Simulation summary

crystal; space group; case; experiment; method; remark; result
NaO(11-20) slab; P63/mmc, no. 194; 7.4-Å-thick slab; -; hybrid DFT (HSE06); -; calculated minimum vertical band gap 2.856 eV
In6AlSb7; Imm2; neutral Al-on-Sb antisite (site 4 of 4), 28-atom cell, from the pure elements; -; DFT (LDA); doubtful: it includes the strain energy of another functional's geometry; E_f 1.97 eV
MgSc3In2; P-3m1; -; -; DFT (PBEsol); -; ΔEf -0.39 eV atom⁻¹
BeZn3HgTe5; P1; -; -; SevenNet-l3i5 (machine-learned potential); -; V/N 29.5 A^3/atom
GeAs2Te4; R-3m; Cu substituting for Ge, 1 in 4; -; hybrid DFT (HSE06); -; "calculated widest gap in the density of states around EF 0.534 eV; calculated energy gap between occupied and unoccupied states 0.000 eV"
Al2As5Ga2In3P2; Cm, no. 8; -; -; r²SCAN+D3(BJ)-ATM; -; ΔEf -0.46 eV atom⁻¹
Zr7P4; P-1; Se substituting for P (site 4 of 4), 1 in 16; -; HISS; -; density of electronic states g(E) within roughly 0.4 eV on either side of the Fermi level 0.436 states/eV per atom
BrClRbTl; P4/mmm, no. 123; neutral rubidium vacancy (V_Rb), 32-atom cell, μi = μi(pure element); -; MS0; doubtful: it includes the strain energy of another functional's geometry; E_f 4.50 eV
Cl6GeScTl(11-20) slab; P312, no. 149; 13.4-Å-thick slab; -; HSEsol; -; calculated minimum vertical band gap 4.427 eV
Au2Nb5; I4/mmm, no. 139; neutral niobium on the gold site (Nb_Au), 35-site supercell; -; optB88-vdW; -; density of electronic states g(E) within roughly 0.4 eV on either side of the Fermi level 0.936 states/eV per atom
GaPd2Sr; P63/mmc, no. 194; -; -; DFT (PBEsol); -; "density of electronic states g(E) within roughly 0.2 eV on either side of the Fermi level 0.465 states/eV per atom; G_Hill 27.66 GPa; Hill-averaged Young's modulus 72.07 GPa; stiffness matrix element C11 132.6 GPa; stiffness matrix element C12 66.00 GPa; stiffness matrix element C13 30.24 GPa"
M'-LuO4Ta; P2/c, no. 13; tantalum-site gold (Au_Ta), substituted fraction x = 1/4; -; HSEsol; -; calculated energy gap between occupied and unoccupied states 3.085 eV
InMn2O6Ta; R3, no. 146; indium-site lead (Pb_In), substituted fraction x = 1/4; -; vdW-DF-C09; -; "cell spin magnetic moment 1 μB; largest atomic spin magnetic moment 4.453 μB"
Cl2F2PdRb2; Pmm2, no. 25; neutral fluorine vacancy (V_F), 28-atom cell, μi = μi(pure element); -; r²SCAN+D3(BJ); -; E_f 4.19 eV
Al3FeMn2; P4/mmm, no. 123; -; -; DFT (PBEsol); -; lowest zone-center optical phonon frequency (negative if imaginary) 168.4 1/cm
ThSi2-type YSi2; I41/amd; (110) surface, 11.1 Å film; YSi2 (phase not stated): work function = 3.2 eV (thermionic emission); rev-vdW-DF2; -; workfunction 4.08 eV
C3Si2Ti; Cm, no. 8; neutral carbon vacancy (V_C) (site 2 of 6), 48-atom cell, μi = μi(pure element); -; PET-OMat-S (machine-learned potential); -; E_f 1.65 eV
BiLi6O8Ta; Fmm2, no. 42; -; -; hybrid DFT (HSE06); -; "calculated density 5.967 g/cm^3; mean nearest-neighbor separation 1.982 Å; a-axis length 12.02 Å; b-axis lattice constant 12.14 Å; unit cell dimension c 8.536 Å; Bi–neighbour distance averaged over the 6 closest atoms 2.096 Å"
BaBi2Sr2; P-3m1, no. 164; -; -; DFT (PBEsol); -; bulk modulus B 26 GPa
HfSe3; -; selenium-site sulfur (S_Se) (3-fold site) in a sheet, substituted fraction x = 1/48; -; DFT (LDA); -; ionization energy 5.56 eV
Ti7TaC4; R3m; -; -; DFT (r2SCAN); -; "a-axis length 6.111 Å; unit cell dimension c 14.93 Å"
Al2Ga3Sb5(100) slab; C2, no. 5; 19.4-Å-thick slab; -; rev-vdW-DF2; -; E_vac − E_CBM 4.35 eV
PdSc2Zn6; C2/m, no. 12; -; -; BLYP; -; density of electronic states g(E) within roughly 0.2 eV on either side of the Fermi level 0.569 states/eV per atom
CaCu4Ni2(101) slab; I4/mmm, no. 139; 3.8-Å-thick slab; -; vdW-DF-cx; doubtful: it includes the strain energy of another functional's geometry; specific surface energy 2.15 J/m²
Al4InPSb4(100) slab; I-4, no. 82; 14.4-Å-thick slab; -; DFT (PBEsol); -; E_vac − E_CBM 4.41 eV
Br4Cs2I2Sn; I4/mmm, no. 139; neutral iodine on the bromine site (I_Br), 36-atom cell, μi = μi(pure element); -; DFT (PBEsol); -; E_f 0.45 eV
LiCa2NSe; P4/mmm; C substituting for N, 1 in 8; -; PBEsol+D3(BJ); -; "cell spin magnetic moment 1 μB; largest atomic spin magnetic moment 0.528 μB"
HKSn(010) slab; P21/m, no. 11; 9.2-Å-thick slab; -; DFT (r2SCAN); -; specific surface energy 0.45 J/m²
Ag2Cu7(110) slab; I4/mmm, no. 139; 3.9-Å-thick slab; -; DFT (PBEsol); -; workfunction 4.78 eV
OPb; P63mc, no. 186; lead-site antimony (Sb_Pb) (site 2 of 2), substituted fraction x = 1/16; undoped OPb (α-OPb litharge, tetragonal, P4/nmm): band gap = 1.92 eV; hybrid DFT (HSE06); -; "calculated widest gap in the density of states around EF 1.916 eV; calculated energy gap between occupied and unoccupied states 0.000 eV"
Ba3Cr2O8; R-3m, no. 166; barium-site lanthanum (La_Ba) (6-fold site), substituted fraction x = 1/6; -; DFT (PBEsol); -; "spin polarization around the Fermi energy 99.20 %; cell spin magnetic moment 5 μB; largest atomic spin magnetic moment 1.127 μB"
LaInZnTe3; Cmcm; -; -; DFT (r2SCAN); -; "a-axis length 4.471 Å; b-axis lattice constant 15.21 Å; unit cell dimension c 12.12 Å"